Calculated properties

When Sr2FeTaO6 [P4/mmm] (+6.75% shear strain between [100] and [001]) is calculated with DFT-PBEsol, the total magnetic moment per atom is 0.35 Bohr magnetons per atom.
When CuNi [P-6m2] is calculated with DFT-r2SCAN (remark: doubtful), the total magnetic moment per atom is 0.22 Bohr magnetons per atom.